When an In atom (bonded to 6 O at 2.11 to 2.31 Å) in amorphous InGaZnO4 of low density (5.53 g/cm³) (defect-free, quenched sample 3) is calculated with HSE06 on r²SCAN geometries (remark: such values missed their lab check, which had only other elements; a learned potential made the glass), the ¹¹⁵In quadrupole coupling C_Q (eQV_zz/h) is 138 MHz.